Computed values

Formula	System	Functional	Remark	Result
the reaction Ir(EtCp)(cod)* → Ir(cod)* + (EtCp)* on Al/Ir-terminated IrAl(110)	cod: 1,5-cyclooctadiene	harmonic transition-state theory on rev-vdW-DF2	this method missed its lab check on barriers; the saddle is mainly another motion than the bond's breaking	base-10 logarithm of the forward reaction rate constant in s⁻¹ at 200 °C 0.6; base-10 logarithm of the forward reaction rate constant in s⁻¹ at 300 °C 2.7; base-10 logarithm of the forward reaction rate constant in s⁻¹ at 400 °C 4.2; log₁₀(k_−1/s⁻¹), reverse step, per site with θ = 1 for each reacting adsorbate, T = 300 °C -15.2; log10 of the fraction of gas-phase collisions with the surface that lead to reaction at 300 °C -6.9
the reaction IrO(chd)* → Ir(chd)* + O* on Ir(111)	chd: 1,3-cyclohexadiene	harmonic transition-state theory on r²SCAN+rVV10//rev-vdW-DF2	the same calculation in rev-vdW-DF2 missed its lab check on barriers	base-10 logarithm of the forward reaction rate constant in s⁻¹ at 200 °C 8.0; base-10 logarithm of the forward reaction rate constant in s⁻¹ at 300 °C 9.0; base-10 logarithm of the forward reaction rate constant in s⁻¹ at 400 °C 9.7; log₁₀(k_−1/s⁻¹), reverse step, per site with θ = 1 for each reacting adsorbate, T = 300 °C 7.8
reaction Ti(N(CH3)2)N* → TiN* + N(CH3)2* on N/Ti-terminated TiN(100)	-	harmonic transition-state theory on r²SCAN+rVV10//rev-vdW-DF2	the same calculation in rev-vdW-DF2 missed its lab check on barriers	base-10 logarithm of the forward reaction rate constant in s⁻¹ at 200 °C -8.4; base-10 logarithm of the forward reaction rate constant in s⁻¹ at 300 °C -4.7; base-10 logarithm of the forward reaction rate constant in s⁻¹ at 400 °C -2.1; log₁₀(k_−1/s⁻¹), reverse step, per site with θ = 1 for each reacting adsorbate, T = 300 °C 6.2
CH2NCH(ads) → CH2(ads) + HCN(ads) on mixed-terminated (Hf/N) HfN(100)	-	harmonic transition-state theory on optB88-vdW//rev-vdW-DF2	the same calculation in rev-vdW-DF2 missed its lab check on barriers; the program warned about an electronic state	base-10 logarithm of the forward reaction rate constant in s⁻¹ at 200 °C 5.9; base-10 logarithm of the forward reaction rate constant in s⁻¹ at 300 °C 7.2; base-10 logarithm of the forward reaction rate constant in s⁻¹ at 400 °C 8.1; log₁₀(k_−1/s⁻¹), reverse step, per site with θ = 1 for each reacting adsorbate, T = 300 °C 4.2
surface reaction Ru(CH2CHCH2)* + O* ⟶ Ru(CH2CHCH)* + OH* on the Ru(0001) slab	-	harmonic transition-state theory on optB88-vdW//rev-vdW-DF2	the same calculation in rev-vdW-DF2 missed its lab check on barriers	log10 of the forward reaction rate per site in s⁻¹ at unit coverages and 200 °C -4.0; log10 of the forward reaction rate per site in s⁻¹ at unit coverages and 300 °C -1.2; log10 of the forward reaction rate per site in s⁻¹ at unit coverages and 400 °C 0.8; log₁₀(k_−1/s⁻¹), reverse step, per site with θ = 1 for each reacting adsorbate, T = 300 °C 4.4
splitting of chemisorbed SiH2F2 into adsorbed SiH2F and a fluorine adatom on Si-terminated TaSi2(10-12)	-	harmonic transition-state theory on optB88-vdW//rev-vdW-DF2	the same calculation in rev-vdW-DF2 missed its lab check on barriers	base-10 logarithm of the forward reaction rate constant in s⁻¹ at 200 °C 6.2; base-10 logarithm of the forward reaction rate constant in s⁻¹ at 300 °C 7.4; base-10 logarithm of the forward reaction rate constant in s⁻¹ at 400 °C 8.2; log₁₀(k_−1/s⁻¹), reverse step, per site with θ = 1 for each reacting adsorbate, T = 300 °C 6.7; log10 of the fraction of gas-phase collisions with the surface that lead to reaction at 300 °C -4.1
reaction Al(hfac)Cl2* → Al(hfac)Cl* + Cl* on Al-terminated θ-CuAl2(001)	hfac: hexafluoroacetylacetonate	harmonic transition-state theory on RPBE//rev-vdW-DF2	-	base-10 logarithm of the forward reaction rate constant in s⁻¹ at 200 °C 8.4; base-10 logarithm of the forward reaction rate constant in s⁻¹ at 300 °C 9.1; base-10 logarithm of the forward reaction rate constant in s⁻¹ at 400 °C 9.7; log₁₀(k_−1/s⁻¹), reverse step, per site with θ = 1 for each reacting adsorbate, T = 300 °C 5.4; log10 of the fraction of gas-phase collisions with the surface that lead to reaction at 300 °C -3.3
CH3N(CH3)CH2CH2NCH3* dissociation to CH3N(CH3)CH2CHNCH3* + H* on the NiSi(111) surface exposing both Ni and Si	-	harmonic transition-state theory on rev-vdW-DF2	this method missed its lab check on barriers	base-10 logarithm of the forward reaction rate constant in s⁻¹ at 200 °C 1.9; base-10 logarithm of the forward reaction rate constant in s⁻¹ at 300 °C 3.9; base-10 logarithm of the forward reaction rate constant in s⁻¹ at 400 °C 5.2; log₁₀(k_−1/s⁻¹), reverse step, per site with θ = 1 for each reacting adsorbate, T = 300 °C -0.6
CH3NH2* dissociation to CH2NH2* + H* on the Al3Sc(111) surface exposing both Al and Sc	-	harmonic transition-state theory on rev-vdW-DF2	this method missed its lab check on barriers	base-10 logarithm of the forward reaction rate constant in s⁻¹ at 200 °C -0.4; base-10 logarithm of the forward reaction rate constant in s⁻¹ at 300 °C 1.9; base-10 logarithm of the forward reaction rate constant in s⁻¹ at 400 °C 3.5; log₁₀(k_−1/s⁻¹), reverse step, per site with θ = 1 for each reacting adsorbate, T = 300 °C 2.7; log10 of the fraction of gas-phase collisions with the surface that lead to reaction at 300 °C -4.7
reaction Mo(CH2CHCH2)Cp(CO)2* → Mo(CH2CHCH)Cp(CO)2* + H* on Mo(110) precovered with 11.4 H per nm²	1.75 nm² cell	harmonic transition-state theory on RPBE//rev-vdW-DF2	an adsorbed state may be short-lived; may be too fast, as any rise to the separated fragments isn't counted	base-10 logarithm of the forward reaction rate constant in s⁻¹ at 200 °C 10.4; base-10 logarithm of the forward reaction rate constant in s⁻¹ at 300 °C 10.8; base-10 logarithm of the forward reaction rate constant in s⁻¹ at 400 °C 11.2
reaction TiBr4* → TiBr3* + Br* on Si-terminated C54-TiSi2(111) precovered with 8.8 Br per nm²	1.36 nm² cell	harmonic transition-state theory on RPBE//rev-vdW-DF2	the surface itself rearranges; it may split as it lands; the layer has a lower arrangement that the search missed; the barrier may be too high, as the path starts above the reactants' lowest state; the layer rearranges into a higher form than its reference, and a lower one may exist; the search may have missed a lower arrangement of the layer; may include a further rebuilding of the surface; the layer is metastable; DFT didn't follow the whole path; may be too fast, as any rise to the separated fragments isn't counted; the reactant is unbound in this method, so this means little	base-10 logarithm of the forward reaction rate constant in s⁻¹ at 200 °C -29.0; base-10 logarithm of the forward reaction rate constant in s⁻¹ at 300 °C -21.8; base-10 logarithm of the forward reaction rate constant in s⁻¹ at 400 °C -16.8
SiI3N(C(CH3)(NCH3))(CH3)* → Me-amd* + SiI3* on the Si-terminated NiSi2(111) surface	Me-amd: N,N'-dimethylacetamidinate	harmonic transition-state theory on rev-vdW-DF2	this method missed its lab check on barriers; a lower, chelated state may have been missed; only an estimate, as no saddle converged	base-10 logarithm of the forward reaction rate constant in s⁻¹ at 200 °C 13.0; base-10 logarithm of the forward reaction rate constant in s⁻¹ at 300 °C 13.1; base-10 logarithm of the forward reaction rate constant in s⁻¹ at 400 °C 13.1
reaction MoBr* + H* → Mo* + HBr* on Mo/N-terminated β-Mo2N(001)	-	harmonic transition-state theory on rev-vdW-DF2	this method missed its lab check on barriers; the program warned about an electronic state; probably too high; no saddle, and the path may rise further	log10 of the forward reaction rate per site in s⁻¹ at unit coverages and 200 °C -13.7; log10 of the forward reaction rate per site in s⁻¹ at unit coverages and 300 °C -8.8; log10 of the forward reaction rate per site in s⁻¹ at unit coverages and 400 °C -5.4; log₁₀(k_−1/s⁻¹), reverse step, per site with θ = 1 for each reacting adsorbate, T = 300 °C 11.7
the reaction CHNC* → CH* + CN* on Ni(111)	-	harmonic transition-state theory on RPBE//rev-vdW-DF2	-	base-10 logarithm of the forward reaction rate constant in s⁻¹ at 200 °C 9.5; base-10 logarithm of the forward reaction rate constant in s⁻¹ at 300 °C 10.2; base-10 logarithm of the forward reaction rate constant in s⁻¹ at 400 °C 10.7; log₁₀(k_−1/s⁻¹), reverse step, per site with θ = 1 for each reacting adsorbate, T = 300 °C 3.9
AlH3* dissociation to AlH2* + H* on the CoAl(110) surface exposing both Al and Co	-	harmonic transition-state theory on optB88-vdW//rev-vdW-DF2	the same calculation in rev-vdW-DF2 missed its lab check on barriers	base-10 logarithm of the forward reaction rate constant in s⁻¹ at 200 °C 13.0; base-10 logarithm of the forward reaction rate constant in s⁻¹ at 300 °C 13.1; base-10 logarithm of the forward reaction rate constant in s⁻¹ at 400 °C 13.1; log₁₀(k_−1/s⁻¹), reverse step, per site with θ = 1 for each reacting adsorbate, T = 300 °C 11.9; log10 of the fraction of gas-phase collisions with the surface that lead to reaction at 300 °C 0.0
conversion of Co(CH3N(CH3)CH2CHN(CH3)CH3)Cl2* to CoCl2* plus CH3N(CH3)CH2CHN(CH3)CH3* on the CoSi2(111) slab terminated by silicon	-	harmonic transition-state theory on RPBE//rev-vdW-DF2	a bond is so stretched that an adsorbate may be little more than its pieces; the barrier may be far too high, as the path may not begin at the reactant's lowest pose; no saddle was found on the path	base-10 logarithm of the forward reaction rate constant in s⁻¹ at 200 °C 8.6; base-10 logarithm of the forward reaction rate constant in s⁻¹ at 300 °C 9.5; base-10 logarithm of the forward reaction rate constant in s⁻¹ at 400 °C 10.2
surface reaction NH3* + F* ⟶ NH2* + HF* on the Rh(111) slab	-	harmonic transition-state theory on rev-vdW-DF2	this method missed its lab check on barriers; a lower minimum lies just before the saddle	log10 of the forward reaction rate per site in s⁻¹ at unit coverages and 200 °C 6.0; log10 of the forward reaction rate per site in s⁻¹ at unit coverages and 300 °C 7.1; log10 of the forward reaction rate per site in s⁻¹ at unit coverages and 400 °C 7.8
MoH2* + H* → MoH* + H2* on the Si-terminated (10-11) surface of hexagonal MoSi2	-	harmonic transition-state theory on RPBE//rev-vdW-DF2	the surface itself rearranges; an adsorbed atom has sunk below the surface; the saddle is only one stage's, and another may be higher; DFT didn't follow the whole path	log10 of the forward reaction rate per site in s⁻¹ at unit coverages and 200 °C 6.6; log10 of the forward reaction rate per site in s⁻¹ at unit coverages and 300 °C 7.8; log10 of the forward reaction rate per site in s⁻¹ at unit coverages and 400 °C 8.7
surface reaction CC(O)O_ads → CO2_ads + C_ads over Cu(111)	-	harmonic transition-state theory on optB88-vdW//rev-vdW-DF2	the same calculation in rev-vdW-DF2 missed its lab check on barriers	base-10 logarithm of the forward reaction rate constant in s⁻¹ at 200 °C 5.7; base-10 logarithm of the forward reaction rate constant in s⁻¹ at 300 °C 7.1; base-10 logarithm of the forward reaction rate constant in s⁻¹ at 400 °C 8.1; log₁₀(k_−1/s⁻¹), reverse step, per site with θ = 1 for each reacting adsorbate, T = 300 °C 8.6
C2H5* dissociation into CH3* and CH2* on Pt(111)	-	harmonic transition-state theory on r²SCAN+rVV10//rev-vdW-DF2	the same calculation in rev-vdW-DF2 missed its lab check on barriers	base-10 logarithm of the forward reaction rate constant in s⁻¹ at 200 °C -3.7; base-10 logarithm of the forward reaction rate constant in s⁻¹ at 300 °C -0.8; base-10 logarithm of the forward reaction rate constant in s⁻¹ at 400 °C 1.3; log₁₀(k_−1/s⁻¹), reverse step, per site with θ = 1 for each reacting adsorbate, T = 300 °C -0.5
splitting of chemisorbed SiF3 into adsorbed SiF2 and a fluorine adatom on Si-terminated Mo3Si(110)	-	harmonic transition-state theory on optB88-vdW//rev-vdW-DF2	the same calculation in rev-vdW-DF2 missed its lab check on barriers	base-10 logarithm of the forward reaction rate constant in s⁻¹ at 200 °C 7.6; base-10 logarithm of the forward reaction rate constant in s⁻¹ at 300 °C 8.4; base-10 logarithm of the forward reaction rate constant in s⁻¹ at 400 °C 9.1; log₁₀(k_−1/s⁻¹), reverse step, per site with θ = 1 for each reacting adsorbate, T = 300 °C 11.6
CH3N* dissociation to CH3* + N* on the CoSi(100) surface exposing both Co and Si	-	harmonic transition-state theory on rev-vdW-DF2	this method missed its lab check on barriers	base-10 logarithm of the forward reaction rate constant in s⁻¹ at 200 °C -2.9; base-10 logarithm of the forward reaction rate constant in s⁻¹ at 300 °C -0.1; base-10 logarithm of the forward reaction rate constant in s⁻¹ at 400 °C 1.9; log₁₀(k_−1/s⁻¹), reverse step, per site with θ = 1 for each reacting adsorbate, T = 300 °C 2.3
splitting of chemisorbed NbI4 into adsorbed NbI3 and an iodine adatom on Si-terminated NbSi2(10-12)	-	harmonic transition-state theory on r²SCAN+rVV10//rev-vdW-DF2	the same calculation in rev-vdW-DF2 missed its lab check on barriers; the surface itself rearranges	base-10 logarithm of the forward reaction rate constant in s⁻¹ at 200 °C 9.7; base-10 logarithm of the forward reaction rate constant in s⁻¹ at 300 °C 10.2; base-10 logarithm of the forward reaction rate constant in s⁻¹ at 400 °C 10.5; log₁₀(k_−1/s⁻¹), reverse step, per site with θ = 1 for each reacting adsorbate, T = 300 °C 7.1
reaction TiBr2* + H* → TiBr* + HBr* on Al-terminated γ-TiAl(110)	-	harmonic transition-state theory on RPBE//rev-vdW-DF2	may include the slab's own magnetism	log10 of the forward reaction rate per site in s⁻¹ at unit coverages and 200 °C -11.0; log10 of the forward reaction rate per site in s⁻¹ at unit coverages and 300 °C -6.8; log10 of the forward reaction rate per site in s⁻¹ at unit coverages and 400 °C -3.7